α-cristobalite SiO2(101) with 4.9 single silanols per nm², band of the torsion of SH bonded to Mo (mixed with the Mo-S stretch of SH bonded to Mo; one mode per cell) at the reacting site after the step O-MoOCl3* + H2S → O-MoOCl2(SH)* + HCl (earlier: MoOCl4 binds at O-H and loses Cl as HCl), 1.6 nm² cell by r²SCAN+rVV10 (remark: such values missed their lab check in r2SCAN+rVV10; the product may have lower forms; less sure, as it couples to atoms that were held) → harmonic wavenumber 416 cm-1
OH-covered monoclinic HfO2(-111) (2.3 terminal OH nm⁻², 2.3 bridging OH nm⁻²), band of the bend of OH bonded to Hf and In (the lower in wavenumber of 2 such; one mode per cell) at the reacting site after the step O-H* + InMe3 → O-InMe2* + CH4, slab model with a cell area of 1.3 nm² by PBEsol (remark: such values missed their lab check in r2SCAN+rVV10; another conformer than in r2SCAN+rVV10; noisy force constants; the product may have lower forms) → harmonic wavenumber 581 cm-1
clean (0001) surface of ruthenium, band of the twist of CH2 bonded to N and Ru (mixed with the rock of CH2 bonded to N and Ru; rock of CH3 bonded to N; one mode per cell) at the reacting site after the step NMe2* → MeN=CH2* + H* (earlier: NMe2 is adsorbed alone), slab model with a cell area of 1.0 nm² by PBEsol (remark: such values missed their lab check in r2SCAN+rVV10; the product may have lower forms) → harmonic wavenumber 1103 cm-1